{"compound": "ordered Hg0.5Zn0.5S", "system": "film with its surfaces parallel to the (100) planes, approximately 10 Å thick, indexed in the ordered unit cell, with Te on the outermost S sites", "method": "HSE06", "calculated smallest direct gap [eV]": 2.198}
{"compound": "VSnSSe3", "space_group": "#6", "system": "nanosheet, 1-layer", "method": "HSE06+D3(BJ)", "remark": "doubtful", "electron affinity [eV]": 5.67}
{"compound": "Ta2Sn", "space_group": "#139", "system": "Pb atom occupying a Ta lattice site (Pb(Ta)), 1 in every 18 substituted", "method": "PBEsol", "density of states within about 0.4 eV of the Fermi level [states/eV per atom]": 0.538}
{"compound": "Mg2InSbO6", "space_group": "R3", "method": "PBEsol", "shear modulus (Hill average) [GPa]": 80.14, "Young's modulus (Hill average) [GPa]": 205.3, "elastic constant C11 [GPa]": 276.0, "elastic constant C12 [GPa]": 115.2}
{"compound": "Mg4Ge2SnSiN8", "space_group": "C2", "method": "SCAN", "hole mass (harmonic mean over directions) [m_e]": 0.704}
{"compound": "Ga5Al2N5P2", "space_group": "P1", "method": "HSEsol", "calculated widest gap near the Fermi level [eV]": 0.847, "calculated gap between filled and empty levels [eV]": 0.847}
{"compound": "In4Al4Se7S", "space_group": "#6", "method": "LDA", "remark": "doubtful: it includes the strain energy of another functional's geometry", "formation energy [eV/atom]": -0.65}
{"compound": "Ti2MoCu (110)", "space_group": "#123", "system": "thickness t = 4.5 Å", "method": "r2SCAN", "work function [eV]": 4.29}
{"compound": "Cd3PCl3", "space_group": "#6", "system": "N atom occupying a P lattice site (N(P)), 1 in every 4 substituted", "method": "r2SCAN", "lattice constant a [Å]": 6.848, "lattice constant b [Å]": 4.266, "lattice constant c [Å]": 6.916, "mean distance from the doped site to its 4 nearest neighbours [Å]": 2.139, "change in volume per atom [%]": -5.100}
{"compound": "CaAu10Ag2", "space_group": "P-1", "system": "Li substituting for Ag, 1 in 4", "method": "PBEsol", "substitution energy [eV]": -1.10}
{"compound": "CdZn4Se4Te", "space_group": "R3m", "system": "(11-20) surface, 8.2 Å film", "method": "HSE06", "surface energy [J/m2]": 0.22}
{"compound": "CsVS2O8", "space_group": "#147", "system": "neutral H in an interstitial position (H(i)), simulation box of 36 atoms", "method": "PBE0-1/3", "calculated gap between filled and empty levels [eV]": 1.768, "net spin moment of the cell [μB]": 7, "largest spin moment on one atom [μB]": 2.342}
{"compound": "Y3PtGa3Sn2", "space_group": "#157", "system": "neutral C in an interstitial position (C(i)), 27-atom supercell, referenced to the pure elements", "method": "r2SCAN", "formation energy [eV]": 1.45}
{"compound": "ordered Mg0.2Cd0.8O (110)", "space_group": "#139", "system": "thickness t = 9.3 Å", "method": "PBEsol", "electron affinity [eV]": 4.69}
{"compound": "LaRhAl2", "space_group": "#63", "method": "MACE-MPA-0 (machine-learned potential)", "lowest optical phonon at the zone centre (negative if imaginary) [cm⁻¹]": 61.41}
{"compound": "Sn2Ge3Si7", "space_group": "#6", "system": "C atom occupying a Ge lattice site (C(Ge)) (site 2 of 3), 1 in every 6 substituted", "method": "r2SCAN", "lattice constant a [Å]": 5.578, "lattice constant b [Å]": 3.944, "lattice constant c [Å]": 11.84, "mean distance from the doped site to its 4 nearest neighbours [Å]": 2.034, "change in volume per atom [%]": -5.323}